Simulation summary

According to HSE06 on r²SCAN geometries, an O atom (neighbours Ga at 1.78 Å (which has 2 O), Zn at 1.94 Å (4 O), Zn at 1.96 Å (4 O); 2.9 Å from the defect) at an O vacancy holding one H (charge 0; as H on metal; the missing O was bonded to 2 Ga and 1 Zn; nearest metals Ga at 1.7 Å, Ga at 1.8 Å, Zn at 3.1 Å, Zn at 3.4 Å and In at 3.8 Å) in low-density non-crystalline InGaZnO4 (mass density 5.24 g/cm³) (remark: a learned potential made the glass; this form is never the stable one in HSE06) has a net s spin on the atom (in its PAW sphere) of 0.003 electrons and a net p spin on the atom (in its PAW sphere) of 0.064 electrons.